| compound | space group | system | method | remark | result |
|---|---|---|---|---|---|
| La3ZnSi3 (021) surface | Cmcm, No. 63 | - | r2SCAN meta-GGA | - | surface formation energy 0.9 J/m² |
| Cd2Sn2As3P | C2 | - | HSE06 hybrid DFT | - | computed E_g (direct) 0.51 eV |
| potassium silver carbonate | Ibca, No. 73 | - | r2SCAN meta-GGA | - | bulk modulus 39 GPa |
| ScMoO4 | C2/m, No. 12 | - | r2SCAN0 | - | computed E_g (direct) 2.96 eV; density 5.04 g/cm3 |
| Ti3AlC4 (100) surface | Pm-3m, No. 221 | - | r2SCAN meta-GGA | on the TiAlC2 side of (100), O next to Ti, H to C and Ti | r2SCAN H2O* dissociation barrier 0.38 eV; E_TS for H2O dissociation in r2SCAN -0.323 eV |
| Tl3(CO3)F | P6_3/m, No. 176 | - | G₀W₀@r2SCAN | - | computed QP gap at the G0W0 level 4.39 eV |
| SrLa2WO7 | P2_1/c, No. 14 | - | r2SCAN+rVV10 | - | formation energy from the elements -3.3 eV per atom |
| HfPtAl | P-62c, No. 190 | - | r2SCAN meta-GGA | - | modulus of elasticity in shear 64 GPa; elastic modulus (E) 170 GPa |
| barium bismuth tantalate (110) surface | Cmc2_1, No. 36 | - | r2SCAN meta-GGA | - | E_vac − E_VBM 6.0 eV |
| Ba16SbP7O24N8 | Cm, No. 8 | - | a learned potential, harmonic, on a structure that the potential relaxed and DFT didn't | - | wavenumber of the lowest-lying q = 0 optical phonon computed with an ML potential (negative for an unstable mode) -35 cm⁻¹; highest zone-centre mode wavenumber from an ML force field neglecting LO/TO splitting 1098 cm⁻¹; MLIP-predicted frequency of the softest cell-doubling mode (negative for an unstable mode) -41 cm⁻¹; MLIP minimum phonon frequency ω_min (negative if imaginary, otherwise 0) -41 cm⁻¹; upper limit of the phonon spectrum predicted by an ML potential 1121 cm⁻¹ |
| ZrNbCo4 (100) surface | F-43m, No. 216 | - | r2SCAN meta-GGA | - | surface formation energy 2.5 J/m² |
| TiRhSi | Pnma, No. 62 | - | r2SCAN meta-GGA | - | bulk modulus 202 GPa |
| Zr4HO | I41md | - | r2SCAN meta-GGA | - | modulus of elasticity in shear 58 GPa; elastic modulus (E) 150 GPa |
| BiZrO4 | P-1, No. 2 | - | HSE06 hybrid DFT | - | computed E_g (direct) 2.11 eV |
| CsLuCdTe3 | Cmcm, No. 63 | - | r2SCAN+rVV10 | - | average surface energy of the equilibrium crystal shape 0.39 J/m²; Wulff area fraction of the main facet family 30 %; flatness of the equilibrium crystal shape 1.54; elongation of the equilibrium crystal habit 1.06; sphericity of the equilibrium crystal shape 0.894; 5 nm particle formation energy -1.122 eV per atom |
| CdZn4Te5 | P3m1, No. 156 | - | r2SCAN meta-GGA | - | mean atomic volume 30 A^3/atom |
| silicon monotelluride | Pnma, No. 62 | - | r2SCAN+D4 | - | bulk modulus 22 GPa |
| Bi2InNbO7 | Imma, No. 74 | - | r2SCAN meta-GGA | - | net magnetic moment μ 0.0 μ_B/atom |
| SmNi4Si | Cmmm, No. 65 | - | r2SCAN meta-GGA | - | mean atomic volume 14 A^3/atom |
| Hg4BeSe5 | I-4 | - | HSE06 hybrid DFT | - | formation energy from the elements -0.4 eV per atom |
| Ti2V4O9 (01-12) surface | P-3c1, No. 165 | - | r2SCAN meta-GGA | - | E_vac − E_VBM 3.9 eV |
| Cs2Hg3Se4 | Ibam, No. 72 | - | a learned potential, on slabs that it relaxed and DFT didn't | - | average surface energy of the equilibrium crystal shape from slabs relaxed with a machine-learned potential rather than DFT 0.30 J/m²; surface area share of the dominant form in the equilibrium morphology (slabs relaxed by ML potential, not DFT) 39 %; flatness of the Wulff construction from slabs optimized with a machine-learned interatomic potential and not with DFT 1.19; elongation of the Wulff construction from slabs optimized with a machine learning interatomic potential but not with DFT 1.236; Wulff shape sphericity (MLIP-relaxed slabs, no DFT relaxation) 0.94 |
| palmierite-type barium orthophosphate | - | neutral barium monovacancy | r2SCAN meta-GGA | unsure | change in net magnetic moment per vacancy 0.00 μ_B |
| Cu8Ge | I4/mmm | (301) surface | DFT (PBEsol) | - | surface formation energy 1.4 J/m² |